DFT results

formula & symmetry & case & method & calculated band gap [eV] \\
\hline
GeSiO4 & Cmmm & (010) surface, 9.2 Å film & HSE06@PBE & 3.90 \\